Simulation summary

Within r2SCAN, orthorhombic silver tungstate (Ag2WO4) (space group Pnnm, #58) is found to have an average volume per atom of 13.5 Å3/atom.
Within r2SCAN, rhombohedral KScZrTaN4 (space group R3m, #160) is found to have a theoretical density of 6.67 g/cm^3, an energy relative to competing phases of 97 meV per atom, a cohesive energy of 6.23 eV per atom and a DOS(E_F) of 0.23 per eV per atom.
trigonal Ni5Ag3ZnIn9Sn2 (space group P3m1, #156) was studied in r2SCAN, where its bulk modulus K equals 92 GPa.
Within r2SCAN+rVV10, hexagonal ThCo (space group P6_3/mmc, #194) is found to have an elastic shear modulus of 22 GPa and an elastic modulus of 62 GPa.
rhombohedral Nb2Pd2Be15 (space group R-3m, #166) was studied in r2SCAN+rVV10, where its theoretical density equals 4.78 g/cm^3, its energy relative to competing phases equals 59 meV per atom, its cohesive energy equals 4.49 eV per atom and its DOS(E_F) equals 0.26 per eV per atom.
A neutral O vacancy in Pt3Sc4GeO14 (space group R-3m) (O-rich) was studied in r2SCAN, where its defect formation energy equals 2.51 eV.
Within r2SCAN, the cubic Cs2TlBiO3(221) surface (space group P2_13, #198) is found to have a surface formation energy of 0.27 J m⁻².
cubic Sm3Os4Ge13 (space group Pm-3n, #223) was studied in r2SCAN, where its theoretical density equals 9.56 g/cm^3, its energy relative to competing phases equals 43 meV per atom and its DOS(E_F) equals 0.38 per eV per atom.
orthorhombic sodium metasilicate (Na2SiO3) (space group Cmc2_1, #36) was studied in r2SCAN, where its total magnetic moment per atom equals 0.00 μB per atom.
tetragonal Ga2GeS (space group I-42d, #122) was studied in HSE06, where its calculated min. direct gap equals 1.57 eV and its calculated band-gap energy (incl. SOC) equals 1.54 eV.
Within r2SCAN+rVV10, mullite-type Bi2Ga4O9 is found to have an elastic shear modulus of 58 GPa and an elastic modulus of 148 GPa.
Within HSE06, monoclinic BaSr2GeI2 (space group C2/m, #12) is found to have a calculated band gap of 0.84 eV.